Computed values

With PBEsol on HSE06 geometries, we obtain for Al on Y's site next to N on O's site in cubic Y2O3 (Ia-3) (charge +2, spin 1/2, on the Y site with 6 O at a mean 2.28 Å, about C1 symmetry, nucleus: Y with 6 O at 2.19 to 2.44 Å, 3.35 Å from the atom with the most spin) (remark: the isotropic part lacks core polarization) a ⁸⁹Y Fermi contact coupling a_iso of -7.27 MHz and a ⁸⁹Y uniaxial hyperfine constant (A∥ − a_iso)/2 of -1.04 MHz.